According to r2SCAN+rVV10, NaTl₂InBr₆ (sodium thallium indium bromide) [R3̄] has an energy separation between the two highest valence bands of 0.03 eV.

According to r2SCAN, Li₂GeTeO₆ [R3] has an energy separation between the two highest valence bands of 0.01 eV.

At the r2SCAN+rVV10 level, C₁₆H₂₂Br₂N₂ [P1̄] shows an energy separation between the two highest valence bands of 0.02 eV.

At the r2SCAN level, magnesium acetylide [P4₂/mnm] shows an energy separation between the two highest valence bands of 0.00 eV.

At the r2SCAN+rVV10 level, AgMg₂GaSe₄ (silver magnesium gallium selenide) [I4̄2m] shows an energy separation between the two highest valence bands of 0.03 eV.

At the r2SCAN+rVV10 level, Ba₂MgIn₂P₄ (barium magnesium indium phosphide) [C2/m] shows an energy separation between the two highest valence bands of 1.12 eV.

According to r2SCAN, InAsO₃ [Pnma] has an energy separation between the two highest valence bands of 0.00 eV.

At the r2SCAN+rVV10 level, Ba₂AuP₃ (barium gold phosphide) [P2₁/c] shows an energy separation between the two highest valence bands of 0.12 eV.

At the r2SCAN level, Ba₂SrSi₆O₁₂N₂ [P3̄] shows an energy separation between the two highest valence bands of 0.01 eV.

According to r2SCAN, zirconium nitride fluoride [R3̄m] has an energy separation between the two highest valence bands of 1.13 eV.

At the r2SCAN+rVV10 level, C₁₈H₁₂Dy₂O₁₄ [P1̄] shows an energy separation between the two highest valence bands of 0.28 eV.

According to r2SCAN, strontium molybdate [C2/m] has an energy separation between the two highest valence bands of 0.02 eV.

According to r2SCAN, K3SmF6 [P21/c] has an energy separation between the two highest valence bands of 0.00 eV.

At the r2SCAN+rVV10 level, NaBaGaSe₃ (sodium barium gallium selenide) [Pnma] shows an energy separation between the two highest valence bands of 0.00 eV.

According to r2SCAN+rVV10, C₂₂H₂₆Cl₂N₆Pd [P1̄] has an energy separation between the two highest valence bands of 0.10 eV.

According to r2SCAN+rVV10, C8H2O3Cl2 [C2/c] has an energy separation between the two highest valence bands of 0.32 eV.

According to r2SCAN, YAc(BO₃)₂ [C2/c] has an energy separation between the two highest valence bands of 0.56 eV.

At the r2SCAN+rVV10 level, TlCuThTe₃ (thallium copper thorium telluride) [Cmcm] shows an energy separation between the two highest valence bands of 0.00 eV.

At the r2SCAN+rVV10 level, C₁₅H₁₈N₂O₃ [P1̄] shows an energy separation between the two highest valence bands of 0.00 eV.

At the r2SCAN level, gamma-sodium molybdate shows an energy separation between the two highest valence bands of 0.00 eV.

According to r2SCAN, Ag₂Bi₂PdO₆ (silver bismuth palladium oxide) [C2/m] has an energy separation between the two highest valence bands of 0.33 eV.

According to r2SCAN, CuScSnS₃ (copper scandium tin sulfide) [Cmcm] has an energy separation between the two highest valence bands of 0.22 eV.

According to r2SCAN, KCaH₃ (potassium calcium hydride) [Pnma] has an energy separation between the two highest valence bands of 0.00 eV.

According to r2SCAN+rVV10, Tl₆CdI₂Br₆ [Fm3̄m] has an energy separation between the two highest valence bands of 0.00 eV.